Simulation summary

crystal	symmetry	system	theory	remark	result	measured
AlHf4C3	P63/mmc, #194	+1% (11-20) biaxial strain, out-of-plane dimension fixed	MACE-MPA-0 (machine-learned potential)	-	strain-induced change in total energy 4.352 meV/atom; average in-plane stress (tensile positive) 4.680 GPa	-
MnPtCo2	Pmmm, #47	-	PBEsol	not the ground state	heat of formation 0.0 eV per atom	-
FrKGaAgCl6	F-43m	on the lattice of FrKScAgCl6	RS-DDH	-	calculated E_g 3.5 eV	-
AlRhIrMg	F-43m, #216	-	LDA	-	min. optical phonon freq. at Γ (imag. as negative) 179.4 1/cm	-
AuCu3-type YTl3	Pm-3m	-	r²SCAN	-	calculated E_g 0.0 eV	band gap 0 eV (L1_2, a metal, no gap)
Ni3PtCuCo3	Fmmm, #69	-	r²SCAN	-	volume per atom 12 A^3/atom	-
Zn2MgO3	I-4m2, #119	biaxial ε_∥ = +1%, (110) plane	PET-OMat-S (machine-learned potential)	-	volume per atom 12 A^3/atom	-
In8Pd	I4/mmm, #139	-	MS-B86bl	doubtful: it includes the strain energy of another functional's geometry	heat of formation 0.0 eV per atom	-
RhLiSe2	P-3m1, #164	under 4 GPa pressure	PET-OMat-S (machine-learned potential)	-	compression modulus 82 GPa	-
In2Ni2Mg3	R-3m, #166	-	PBEsol+DMFT	-	largest local d moment surviving at long times in the paramagnet 0.041 μB; maximum instantaneous local moment of a d shell 0.904 μB; quasi-particle mass in units of the bare band mass 1.123	-
Cu9Hg2Ge	P4/mmm	-	optB88-vdW	-	heat of formation 0.1 eV per atom	-
C16H4F6P2Se2	P-1, #2	-	r2SCAN+D3(BJ)	-	volume per atom 13 A^3/atom	-